DFT results

With rev-vdW-DF2, we obtain for cubic aluminum arsenide a computed smallest direct gap of 1.808 eV. As measured, AlAs (F-43m) has a smallest direct gap of 3.13 eV (Γ point).
With PBEsol, we obtain for HfSiC<sub>2</sub> (P3m1) a computed smallest direct gap of 1.277 eV.